1. (110)-oriented MoCr4 surface in I4/m, no. 87, 9.1 Å thick film: HSE06 mean density of states in a window of roughly ±0.2 eV centred on EF 0.525 states/eV per atom
2. (101)-oriented Tl2SeBr6 surface in I4/m, no. 87, 17.7 Å thick film: HSE06 mean distance to the closest neighbouring atom 2.752 Å, geometric slab thickness excluding atomic radii 15.40 Å, minimum interatomic distance 2.500 Å